Simulation summary

LuMoO4 (C2/c) by the RPA on the spins' coupling (on r²SCAN+U's orbitals) (remark: too small to rank the orders) => energy of antiparallel relative to parallel spins in the random phase approximation -4 meV per magnetic atom
La2FeAlO6 (R-3) by the RPA on the spins' coupling (on r²SCAN+U's orbitals) => energy of antiparallel relative to parallel spins in the random phase approximation -9 meV per magnetic atom
SrMgFe4O8 (P-31m) by the RPA on the spins' coupling (on r²SCAN+U's orbitals) => energy of antiparallel relative to parallel spins in the random phase approximation -342 meV per magnetic atom
orthorhombic Ni4Nb2O9 (Pbcn) by the RPA on the spins' coupling (on r²SCAN+U's orbitals) => energy of antiparallel relative to parallel spins in the random phase approximation -16 meV per magnetic atom
Ba2Ni2O5 (R32) by the RPA on the spins' coupling (on r²SCAN+U's orbitals) => energy of antiparallel relative to parallel spins in the random phase approximation -93 meV per magnetic atom, superexchange interaction via one bridging anion in the random-phase approximation -31.2 meV
Cu3Mo2O9 (P-1) by the RPA on the spins' coupling (on r²SCAN+U's orbitals) => energy of antiparallel relative to parallel spins in the random phase approximation -7 meV per magnetic atom
(H3O)Fe2O(AsF6)4F (Pm) by the RPA on the spins' coupling (on r²SCAN+U's orbitals) => energy of antiparallel relative to parallel spins in the random phase approximation -200 meV per magnetic atom
MnV4O5 (C2/m) by the RPA on the spins' coupling (on r²SCAN+U's orbitals) => energy of antiparallel relative to parallel spins in the random phase approximation -290 meV per magnetic atom